According to r²SCAN, amorphous Ho0.8Zr0.2O1.37N0.15 on GaN (remark: a learned potential made the glass) has a mass density of the insulator of 7.896 g/cm³ and an electronic dielectric constant of the gate insulator of 4.147. According to r²SCAN, a SiO0.44N1.04/3C-SiC stack (remark: a learned potential made the glass; this method failed its lab check) has a mass density of the insulator of 2.609 g/cm³ and an electronic dielectric constant of the gate insulator of 3.225. According to r²SCAN, a Be0.8Ti0.2O1.2/4H-SiC stack (remark: a learned potential made the glass) has a mass density of the insulator of 2.652 g/cm³ and an electronic dielectric constant of the gate insulator of 3.164. According to r²SCAN, amorphous Zn0.8Si0.2O0.73N0.31 on GaN (remark: a learned potential made the glass) has a mass density of the insulator of 4.485 g/cm³ and an electronic dielectric constant of the gate insulator of 3.877. According to r²SCAN, an YO0.91N0.39/4H-SiC stack (remark: a learned potential made the glass) has a mass density of the insulator of 4.781 g/cm³ and an electronic dielectric constant of the gate insulator of 4.551. According to r²SCAN, a Tb0.6Hf0.4O1.7/GaN stack (remark: a learned potential made the glass) has a mass density of the insulator of 8.409 g/cm³ and an electronic dielectric constant of the gate insulator of 3.941. At the r²SCAN level, a Si0.8Tm0.2O1.9/Si stack (remark: a learned potential made the glass; this method failed its lab check) shows a mass density of the insulator of 3.368 g/cm³ and an electronic dielectric constant of the gate insulator of 2.357. At the r²SCAN level, a Ta2O5/4H-SiC stack (remark: a learned potential made the glass) shows a mass density of the insulator of 6.855 g/cm³ and an electronic dielectric constant of the gate insulator of 3.909.